Computed values

crystal & space group & method & remark & result \\
\hline
orthorhombic Sr2Ru4Si2AsP & Amm2, #38 & mBEEF & - & density of electronic states g(E) within roughly 0.2 eV on either side of the Fermi level 0.458 states/eV per atom \\
rhombohedral Cs2Na2HgP2 & R-3m, #166 & r2SCAN+D3(BJ) & doubtful & hole effective mass mh* harmonically averaged over directions 1.722 mₑ \\